DFT results

Zr5Al3C2 in I4/mmm | r2SCAN | net magnetic moment: 0.0 μB/atom
cubic Ru3WB in Pm-3m, No. 221 | r2SCAN | bulk modulus: 308 GPa
monoclinic RhSiSe3Cl in C2/m, No. 12 | r2SCAN+rVV10 | theoretical least direct gap: 1.39 eV
monoclinic IrAlMgNaO6 in C2, No. 5 | r2SCAN+rVV10 | bulk modulus: 68 GPa
La2Co4Al in P-6m2, double counting: fixed, kelvin: 600 | PBEsol+DMFT at 600 K with a fixed double counting | magnetic ions' share of the states at the poorer edge of the gap by DMFT, taken as 0 if there is no gap or a wide band sets it: 0.00 %
As2TeSe2 in R3m | r2SCAN+D4 | formation energy: -0.1 eV/atom
Mg2Hf3Ta2N8H2 in R-3m | r2SCAN+rVV10 | mean linear thermal expansion at 300 K in the full quasi-harmonic approximation by r2SCAN: 8.3 10⁻⁶/K | share of the positive part of the expansion at 300 K that modes with a negative Grüneisen parameter cancel, by r2SCAN: 1 % | lowest thermal expansion in any direction at 300 K by r2SCAN: 5.6 10⁻⁶/K | highest thermal expansion in any direction at 300 K by r2SCAN: 11.4 10⁻⁶/K
Ba3Sc4O9 in P63/m | HSE06 | formation energy: -3.3 eV/atom
orthorhombic Al4Fe4Ba4Li8As11P in Cmm2, No. 35, double counting: fixed, bands: r2scan, kelvin: 600 | r2SCAN+DMFT at 600 K with a fixed double counting, paramagnetic | paramagnet's gap by DMFT: 0.0 eV | paramagnet's largest lasting local moment along one axis by DMFT: 1.01 μB | largest instantaneous local moment along one axis by DMFT: 2.11 μB
Heusler FeCo2Si(110) surface | r2SCAN | surface energy: 2.3 J/m2
tetragonal CuLi3Te2 in P-4m2, No. 115 | r2SCAN+rVV10 | bulk modulus: 37 GPa
rhombohedral Au4Cu2O3 in R-3m, No. 166 | r2SCAN | formation energy: -0.3 eV/atom
orthorhombic AlZn2Ni in Pmma, No. 51 | r2SCAN | density: 6.93 g/cm³ | energy above competing phases: 36 meV/atom | cohesive energy: 3.12 eV/atom | states at Fermi level: 0.30 per eV per atom
monoclinic AuBiCeSrO6(11-1) surface in Pm, No. 6 | r2SCAN | surface energy: 0.9 J/m2
Ba3CuRu2O9 in Cmcm | r2SCAN | density: 6.66 g/cm³ | energy above competing phases: -37 meV/atom | cohesive energy: 5.21 eV/atom
triclinic SbSiTe4 in P-1, No. 2 | r2SCAN+rVV10 | volume: 34 Å³/atom